Formula	Symmetry	Theory	Result
Na5US5	C2/m	r2SCAN	nearest neighbours (U–S) 2.60 Å; nearest neighbours (Na–S) 2.69 Å
Ca3ZrZn4	P4/mmm	r2SCAN	nearest neighbours (Zr–Zn) 2.89 Å; nearest neighbours (Ca–Zn) 3.10 Å
LaNpTe6	Amm2	r2SCAN+rVV10	nearest neighbours (Te–Te) 3.10 Å; nearest neighbours (Np–Te) 3.23 Å; nearest neighbours (La–Te) 3.26 Å
Au2Zn7	P-3m1	r2SCAN	nearest neighbours (Zn–Zn) 2.63 Å; nearest neighbours (Au–Zn) 2.67 Å
Y6As2Te3Se	C2/m	r2SCAN+rVV10	nearest neighbours (Y–As) 2.82 Å; nearest neighbours (Y–Se) 2.87 Å; nearest neighbours (Y–Te) 3.11 Å
ordered Ga0.25Al0.75	Pmmm	r2SCAN	nearest neighbours (Al–Al) 2.80 Å; nearest neighbours (Ga–Al) 2.82 Å
KNaPa2S5	I4/mcm	r2SCAN	nearest neighbours (Na–S) 2.61 Å; nearest neighbours (Pa–S) 2.69 Å; nearest neighbours (K–S) 3.56 Å
Na14Mg2O9	P-3	r2SCAN	nearest neighbours (Mg–O) 2.00 Å; nearest neighbours (Na–O) 2.32 Å